First-principles data

compound  space group  system  theory  remark  result
Y2NiZn  P21/m  uniaxially strained by -1.6% along [001]  MACE-MPA-0 (machine-learned potential)  -  volume 21.7 Å^3/atom
SnZnSSe  P2/m  -  MACE-MPA-0 (machine-learned potential)  without LO-TO splitting  top zone-centre optical mode 199 cm^-1
LiAg2Cl3  Cmcm  -  DFT (LDA)  -  E_f -0.99 eV atom⁻¹
Nb3VAu2  C2/m  -  DFT (r2SCAN)  -  E_f -0.11 eV atom⁻¹
ε-Cu3Sn  Pmmn  uniaxially strained by -1.2% along [010]  WC  -  electronic DOS in a window of about ±0.2 eV centered on the Fermi energy 0.267 states/eV per atom
Mn2Ge  P63/mmc  under uniaxial strain of -3% in the [0001] direction, other dimensions fixed  mBEEF  doubtful  E_strained − E_unstrained 8.432 meV per atom; uniaxial stress (+ tensile, − compressive) -4.047 GPa
ScInC3N6  Cm  -  vdW-DF-cx  doubtful: it includes the strain energy of another functional's geometry  E_f -0.36 eV atom⁻¹
La2CCl2  P-3m1  -  r2SCAN+D3(BJ)  -  lowest zone-center optical phonon frequency (negative if imaginary) -97.57 cm^-1